We ran r2SCAN+rVV10 on Si2Cl6 on θ = 0.25 ML O (hcp hollows, 2×2) on Ru(0001) (coverage 0.99 per nm², intact) (remark: not checked against measurements; at best metastable, as a reacted form is lower in r2SCAN+rVV10) and found that its electronic adsorption energy ΔE_ads, exothermic negative is -1.96 eV.
We ran rev-vdW-DF2 on the band of the Ge-O stretch of O bonded to Ge and Mo (mixed with the skeletal bend at Mo bonded to Cl and three O; one mode per cell) at the reacting site after the step O-H* + MoO2Cl2 → O-MoO2Cl* + HCl on 2×1-reconstructed (100) face of germanium with each row consisting of identically oriented OH–Ge–Ge–H dimers (1.3 nm² cell) (remark: not checked against measurements; the product may have lower forms) and found that its IR intensity per cell with the field normal to the surface is 0.8 km/mol.
When Hf on In's site next to a vacancy of O in InGaZnO4 in P2/m (with its cations ordered, on the In site with 6 O neighbours at a mean 2.19 Å and the O site with 3 In + 1 Zn neighbours at a mean 2.12 Å, net spin 1 μB at charge +2 and 0 μB at charge +1, in a metastable form at charge +2) is calculated with HISS (remark: one charge is never the lowest (negative U); the pair isn't bound at some charges; one vibration describes it poorly; such values missed their lab check), the Huang–Rhys factor on the q = +2 potential energy surface, starting from the q = +1 structure is 65, the ħΩ (charge +2, +2/+1 configuration coordinate) is 19 meV, the Huang–Rhys factor on the q = +1 potential energy surface, starting from the q = +2 structure is 49, the ħΩ (charge +1, +2/+1 configuration coordinate) is 19 meV and the PL band width W(0 K) for hole capture by the +1 state is 0.45 eV.
We ran rev-vdW-DF2 on Cu lattice-matched in-plane to an Pd(100) substrate (remark: the same calculation in r2SCAN+rVV10 missed its lab check on wetting; the program warned about an electronic state) and found that its differential formation energy per atom of monolayer 3 (reference: unstrained bulk metal) is 0.02 eV.
We ran PBEsol + defect scattering theory on a Si_Ni center in cubic nickel silicide Ni3Si in Pm-3m (remark: not checked against measurements; may not be converged with the cell's size) and found that its Δρ_0/c in the dilute limit is 56.1 μΩ cm per at.%.
We ran r2SCAN on A15 AlNb3 (remark: not checked against measurements; the lattice has imaginary phonons at 295 K in one or more functionals) and found that its fraction of the Fermi surface area on open sheets is 37 %, its closed electron pocket share of the Fermi surface area is 54 % and its fraction of the total Fermi surface area in closed hole pockets is 8 %.
When a shorted capacitor of tetragonal (P4mm) BaTiO3 (001) between Ag(001) electrodes (17 cation planes thick, ending in TiO2, fcc Ag strained to fit the film, abrupt single-domain model, planes counted from the interface that the polarization points away from) is calculated with r2SCAN+rVV10 (remark: not checked against measurements), the out-of-plane polar cation–anion displacement δ_z in cation plane 1 is 0.15 Å, the out-of-plane polar cation–anion displacement δ_z in cation plane 2 is 0.07 Å, the out-of-plane polar cation–anion displacement δ_z in cation plane 3 is 0.14 Å, the out-of-plane polar cation–anion displacement δ_z in cation plane 4 is 0.10 Å, the out-of-plane polar cation–anion displacement δ_z in cation plane 5 is 0.13 Å and the out-of-plane polar cation–anion displacement δ_z in cation plane 6 is 0.10 Å.
We ran HSE06 on V_O with 2 added H near the a-Al2O3/a-In3GaZn2O8 interface (0.4 Å into the amorphous Al2O3 from interface 1) (remark: one site in one model; a lower structure may be missing; the passivant doesn't stay bonded at the defect; not checked against measurements) and found that its energy change on passivation, atoms exchanged with H2 molecules, Fermi level at midgap of amorphous In3GaZn2O8 (negative if exothermic) is -2.91 eV.
When gaseous GaMe2(NH2) (name: amidodimethylgallium) is calculated with ωB97M-V//ωB97X-D3(BJ), the cation energy change on optimisation from the neutral molecule's geometry is -0.69 eV.
We ran PBEsol (partly with r2SCAN force constants) + T-matrix and Boltzmann transport on Se on As's site in cubic BAs in F-43m (charge +1, no free-carrier scattering, 1e20 defects/cm³) (remark: the same calculation in r2SCAN missed its lab check on dopants that give free carriers) and found that its reduction in lattice thermal conductivity at 300 K is 40 % and its additional thermal resistivity at 300 K is 0.52 m K/kW.
When gaseous WF5(NH2)⁻ (doublet, anion of: amidopentafluorotungsten) is calculated with ωB97X-D3(BJ), the largest ∠F–W–N is 180 degrees.
When the reaction (MeCp)* + O* → cyclo[C(CH2)CHCHCHCH]* + OH* on Ir(111) is calculated with rev-vdW-DF2 (remark: not checked against measurements), the reaction energy at infinite separation of the adsorbed species is -0.23 eV.
We ran HSE06 on a regular Si-Si bond with added H and Cl near the interface of SiO2 on Si(001) (model 2) (1.9 Å into the Si from interface 1) (remark: one site in one model; one charge is only metastable; this method missed its lab check) and found that its (+2/+1) charge transition level above the Si VBM is -0.31 eV, its (+2/0) charge transition level above the Si VBM is -0.91 eV and its (+1/0) charge transition level above the Si VBM is -1.51 eV.
We ran RPBE ΔSCF on r2SCAN+rVV10 geometries on an O atom (in Cl2MoO; bonded to Mo) of the adsorbed product of the step MoO2Cl2 → MoOCl2* + O* on bare Pt(111) (coverage 0.94 per nm²) (remark: its lab check passed, but had no case like this; the program warned about the relaxation's electronic state; the product may have lower forms) and found that its O 1s core-level binding energy (CLBE, Fermi-level reference, aligned to one measured peak) is 530.13 eV.
When Pd on Zr's site in ZrO2 in P42/nmc is calculated with r2SCAN with HSE06 band edges, the zero-phonon energy for electron capture at a centre of charge 0 is 2.95 eV, the structural relaxation energy after a defect of charge 0 captures an electron is 1.32 eV, the mean energy of the phonons coupled to electron capture by a center of charge 0 is 61 meV, the S (Huang–Rhys, lower bound) for e⁻ capture at q = 0 is 21.6, the classical barrier for nonradiative electron capture in the 0 charge state is 0.50 eV and the emission bandwidth at 300 K for electron capture by a center of charge 0 is 0.73 eV.
We ran harmonic transition-state theory on RPBE//rev-vdW-DF2 on the reaction Mo(C6H6)2* → Mo(cyclo[CCHCHCHCHCH])(C6H6)* + H* on Mo(111) and found that its log10 of the reverse rate constant in s⁻¹ at 300 °C, per site at unit coverages is -18.0 and its log10 of the reactive sticking coefficient at 300 °C is -9.7.
When the etch step (*Si)GeI3 → *SiI + GeI2(g) (GeI2 leaving) on Si(111) surface with each topmost Si atom bonded to one H atom (1.15 nm² cell) is calculated with rev-vdW-DF2//r2SCAN+rVV10 (remark: r2SCAN+rVV10 missed its lab check on desorption), the energy of reaction to form the isolated products is 0.60 eV.
When gaseous CH2CHCF2 is calculated with ωB97M-V//ωB97X-D3(BJ) (remark: not checked against measurements), the EA (adiabatic) is 0.66 eV.
We ran rev-vdW-DF2 on Me2S2 adsorbed on bare Cu(111) (coverage 1.14 per nm², intact) (remark: at best metastable, as a reacted form is lower in r2SCAN+rVV10) and found that its shortest S(adsorbate)-Cu(surface) bond length is 2.34 Å.
When a P_i center in cubic BN in F-43m is calculated with r2SCAN with HSE06 band edges (remark: a lower state may be missing; an unsure finite-size correction; the guest may have taken a host atom's site), the zero-phonon energy for electron capture at a centre of charge +3 is 3.47 eV, the structural relaxation energy after a defect of charge +3 captures an electron is 2.20 eV, the mean energy of the phonons coupled to electron capture by a center of charge +3 is 33 meV, the S (Huang–Rhys, lower bound) for e⁻ capture at q = +3 is 67.1, the classical barrier for nonradiative electron capture in the +3 charge state is 0.18 eV and the emission bandwidth at 300 K for electron capture by a center of charge +3 is 0.84 eV.
We ran r2SCAN+rVV10 on one Co atom on free-standing pristine monolayer 1T-PtS2 (remark: this method missed its lab check) and found that its E_bind at the most favourable binding site, free-atom reference, positive when bound is 3.22 eV, its transition-state energy for penetration relative to the free atom is -0.79 eV, its lowest-energy-site energy with respect to bulk cobalt is 1.67 eV and its transition-state energy for passing through the sheet, relative to bulk Co is 4.11 eV.
We ran rev-vdW-DF2 with spin-orbit coupling on a film of 4 WSe2 monolayers stacked AbA, BcB, CaC, AcA from bottom to top (sites lettered from the bottom, anions in capitals) (remark: not checked against measurements) and found that its ⟨φ⟩_2 − ⟨φ⟩_1 (layer averages of the electrostatic potential at the atoms, numbered from the lowest layer) is -42.5 mV, its ⟨φ⟩_3 − ⟨φ⟩_2 (layer averages of the electrostatic potential at the atoms, numbered from the lowest layer) is -52.5 mV and its ⟨φ⟩_4 − ⟨φ⟩_3 (layer averages of the electrostatic potential at the atoms, numbered from the lowest layer) is -10.7 mV.
When an extra Mo atom in amorphous Nb2O5 (charge +1, Fermi level at mid-gap, mean over cells' lowest sites) is calculated with HSE06 on r2SCAN geometries (remark: not checked against measurements; a learned potential made the glass), the solution energy relative to a free Mo atom is -5.92 eV.
We ran transition-state theory on r2SCAN+rVV10 on tetrakis(dimethylamido)hafnium adsorbed on a full inhibitor layer of 1,3-dimethylimidazol-2-ylidene (bound by IMe → C5H7N2* + ½ H2; 3.4 per nm²) on clean W(110) surface (1.48 nm² cell) (remark: not checked against measurements; with estimated vibrations) and found that its Arrhenius activation energy for molecular desorption (250 °C) is 0.64 eV, its log10 of the prefactor of molecular desorption in s⁻¹ at 250 °C is 19.1, its log10(k_des/s⁻¹) for molecular desorption at 150 °C is 11.5 and its log10(k_des/s⁻¹) for molecular desorption at 250 °C is 13.0.
We ran transition-state theory on rev-vdW-DF2//r2SCAN+rVV10 on the reaction Mo(NtBu)2(NMe2)2 → MoC12H30N4* (in which the surface's N-Si bond parts; Mo(NtBu)2(NMe2)2 = bis(tert-butylimido)bis(dimethylamido)molybdenum) on a-Si3N4 with 4.3 NH2/nm² and 4.3 NH/nm² (2.33 nm² cell, gas at 10 Pa) (remark: this method missed its lab check on sticking probabilities; its edge-sharing tetrahedra may be unusually reactive; one patch of a glass that a learned potential made; other bonds change too; the slab has a lower form; with estimated vibrations) and found that its log10(net TOF / s⁻¹) at 150 °C, without competing reactions is -11.2, its log10(net TOF / s⁻¹) at 250 °C, without competing reactions is -10.0, its log10(net TOF / s⁻¹) at 350 °C, without competing reactions is -9.2 and its log10(net TOF / s⁻¹) at 450 °C, without competing reactions is -8.7.
We ran r2SCAN+rVV10//PBE0-D3(BJ) on the gas-phase reaction WOI4 → WI4 + O (remark: not checked against measurements) and found that its 298 K enthalpy of reaction is 563.9 kJ/mol.
We ran optB88-vdW//rev-vdW-DF2 on SiClI on the Si-terminated (10-12) surface of TaSi2 (remark: the same calculation in rev-vdW-DF2 missed its lab check; some starts fell apart, so it may be short-lived) and found that its formation energy relative to HCl(g), SiH4(g), HI(g) and H2(g) is -2.23 eV.
When Hf0.5Zr0.5O2:Al (6.25 cat%) in the monoclinic P21/c phase with compensating V_O on 1.56% of sites (clamped to the polar phase's (001) plane at +2% biaxial strain, in its own lowest orientation, one quasi-random Hf15Zr15Al2O63 cell) is calculated with r2SCAN+rVV10 (remark: not checked against measurements), the shortest axis of the pseudocubic unit cell is 5.119 Å, the pseudocubic lattice parameter b_pc, with a_pc ≤ b_pc ≤ c_pc is 5.120 Å and the largest of the three pseudocubic cell lengths is 5.345 Å.
When an O atom (bonded to 1 In, 1 Ga and 1 Zn; 2.71 Å from the defect) at interstitial H (charge -1; as a hydroxyl; nearest metals Zn at 2.3 Å, Zn at 2.3 Å, Zn at 2.5 Å, In at 2.7 Å and In at 3.1 Å) in amorphous In-Ga-Zn oxide (In:Ga:Zn = 4:2:3) is calculated with r2SCAN (remark: such values missed their lab check; a learned potential made the glass; it may ionize in a larger cell; metals trap two of the electrons, and in HSE06 such forms are almost never as stable as charge +1), the ¹⁷O quadrupolar coupling constant C_Q is 4.71 MHz and the EFG tensor asymmetry is 0.48.
We ran r2SCAN+rVV10 on a ferroelectric Pca2_1 Hf0.5Zr0.5O2(001) film sandwiched between Ti-terminated TiC(111) electrodes under short-circuit conditions (8 cation planes thick, ordered alloy, rock-salt TiC strained to fit the film, abrupt single-domain model, polarization counted from cubic fluorite, at the interface that the polarization points away from) (remark: not checked against measurements; the film became distorted at an interface) and found that its interfacial Zr–Ti contact density (Zr in the film, Ti in the electrode) is 12.6 per nm², its shortest distance from a film zirconium atom to an electrode titanium atom is 2.99 Å and its ⟨d⟩ of Zr(film)–Ti(electrode) contacts is 3.47 Å.
When Rh-on-Rh(111) thermal ALD (Rh(EtCp)(CO)2 → O2 → CH3OH) (doses: 10 Pa for 2 s then 100 Pa for 10 s then 100 Pa for 10 s, with 5 s purges) is calculated with a mean-field microkinetic model on RPBE//rev-vdW-DF2 (worse than guessing on published processes) (remark: this model missed its lab check; the model has no sink for the precursor's carbon, so any that stays limits growth; unlimited, CVD-like growth from an endless supply of gas, with solid C favoured; the outcome rests on a by-product's vapour pressure, which is very unsure), the net Rh deposition per ALD cycle at 400 °C is 910 atoms/nm².
We ran HSE06 on r2SCAN+rVV10 geometries on layered hexagonal GaN alloyed with Gd (8.33% of the cation sublattice), flat layers imposed (clamped to the wurtzite phase's (0001) plane at 0% biaxial strain, one quasi-random Ga44Gd4N48 cell) (remark: not checked against measurements) and found that its energy relative to the wurtzite film is 511.2 meV per formula unit.